First-principles data

Q: What does DFT-PBEsol give for α-CuInSe₂(1 1 0) surface (8.2 Å thick layer)?
A: The E_vac − E_CBM is 4.4 eV.
Experiment gives CuInSe2 (I-42d) an electron affinity of 4.58 eV.

Task: estimate the HSE06@PBE result for Li2ClBr in P4/mmm.
Answer: theoretical VBM–CBM gap 6.6 eV

Task: estimate the DFT-PBEsol result for a (0001) film of LaAu3 (about 7 Å thick, with Ag for the outermost La).
Answer: mean density of states in a window of roughly ±0.2 eV centred on EF 0.328 states/eV per atom

Task: estimate the vdW-DF-C09 result for a sheet of SrZrTe6 in Amm2 (1 layer) (remark: doubtful).
Answer: cleavage energy Ecl 0.6 J m-2

Q: What does PET-MAD-S 1.6+D3(BJ) (machine-learned potential) give for rhombohedral Rb₄PbCl₆ in R-3c?
A: The formation energy from the elements is -2.1 eV per atom.

Task: estimate the DFT-PBEsol result for a sheet of Al2TeSe (remark: doubtful).
Answer: ionization potential (IP) 5.2 eV

Task: estimate the DFT-PBEsol result for the point defect V_Zr[0] in monoclinic ordered Zr₀.₅Ti₀.₅Si in P2₁/m (supercell size: 32 atoms).
Answer: mean radial displacement of the defect's first coordination shell (positive outward) -0.105 Å and maximum host-atom displacement Δr_max 0.149 Å

Task: estimate the SevenNet-l3i5 (machine-learned potential) result for the point defect Hᵢ[0] in hexagonal close-packed Li (48-atom host supercell, chemical potentials taken from the elemental phases).
Answer: formation enthalpy -0.7 eV

Task: estimate the DFT-PBEsol result for the point defect Cl_Se in a sheet of WMoS₂Se₂ (in-plane strain εxx = εyy = +2.25%, 12.5% Cl) (remark: doubtful).
Answer: net spin magnetic moment per cell 0.998 Bohr magnetons and maximum site-projected spin moment 0.228 Bohr magnetons

Q: What does PBE+D3 give for the point defect In_Bi in a sheet of BiSbTe₃ (substituted fraction x = 1/4) (remark: doubtful)?
A: The ionization potential (IP) is 5.1 eV.

Q: What does DFT-PBEsol give for the point defect B_C (site 4 of 4) in trigonal MoSi₃C₄ in P3m1 (substituted fraction x = 1/16)?
A: The energy of substitution is 1.6 eV.

Q: What does DFT (LDA) give for a sheet of ZnSnS2 in R3m (4 layers) (remark: doubtful)?
A: The ionization potential (IP) is 5.4 eV.

Q: What does DFT-PBEsol give for rhombohedral NiPt(11-20) surface in R-3m (8.0 Å thick layer)?
A: The magnetic moment is 0.6 μB/atom.

Q: What does DFT (LDA) give for a sheet of trigonal SnSTe in P3m1 (layer number N = 1) (remark: doubtful)?
A: The work function φ is 5.0 eV.

Q: What does DFT-PBEsol give for tetragonal MnFeCo(1 0 0) surface in I4mm (7.0 Å thick layer)?
A: The average distance from each atom to its closest neighbor is 2.382 Å, the film thickness measured between the outermost atomic centers is 5.775 Å and the smallest interatomic separation is 2.336 Å.

Q: What does DFT (r2SCAN) give for the point defect V_Ti[0] (site 2 of 3) in monoclinic Ti₃IrSi₄ in Pm (supercell size: 32 atoms)?
A: The mean density of states in a window of roughly ±0.4 eV centred on EF is 0.471 states/eV per atom.